Simulation summary

cubic SrTiO3 (Pm-3m) doped with Mo on 12.5% of the Ti sites (2.1×10²¹ cm⁻³), periodic neutral impurities, r2SCAN lattice of the undoped host, spin-orbit coupling neglected by HSE06 on r²SCAN geometries (remark: not checked against measurements; its carriers are neither clearly free nor bound) => calculated Ē(third-lowest majority-spin in-gap impurity band) − E_VBM 3.33 eV, calculated bottom of the third-lowest majority-spin impurity band in the gap (above the valence band edge) 2.61 eV, calculated top of the third-lowest majority-spin impurity band in the gap (above the valence band edge) 3.49 eV, filling fraction of the third-lowest majority-spin impurity band inside the gap 4.0 %, share on Mo of the third-lowest majority-spin impurity band in the gap 57 %, share on Mo's neighbors of the third-lowest majority-spin impurity band in the gap 13 %
β-Ga2O3 (space group C2/m) doped with 1.6×10²¹ cm⁻³ V (4.17% substitution on the Ga sublattice), charge-neutral periodic doping, site bonded to 6 oxygen atoms, cell fixed to the undoped r2SCAN lattice, dopant site symmetry m, no spin-orbit interaction by TASK on r²SCAN geometries (remark: not checked against measurements) => calculated Ē(third-lowest majority-spin in-gap impurity band) − E_VBM 3.51 eV, calculated bottom of the third-lowest majority-spin impurity band in the gap (above the valence band edge) 3.49 eV, calculated top of the third-lowest majority-spin impurity band in the gap (above the valence band edge) 3.52 eV, filling fraction of the third-lowest majority-spin impurity band inside the gap 0.0 %, share on V of the third-lowest majority-spin impurity band in the gap 89 %, share on V's neighbors of the third-lowest majority-spin impurity band in the gap 8 %